Calculations on minyulite (KAl2(PO4)2(OH)·4H2O) with r2SCAN+rVV10 yield an rms vibrational amplitude of potassium along a single axis at T = 298 K of 0.128 Å, an rms vibrational amplitude of aluminum along a single axis at T = 298 K of 0.074 Å, an rms vibrational amplitude of hydrogen along a single axis at T = 298 K of 0.169 Å, an rms vibrational amplitude of phosphorus along a single axis at T = 298 K of 0.070 Å and an rms vibrational amplitude of oxygen along a single axis at T = 298 K of 0.098 Å.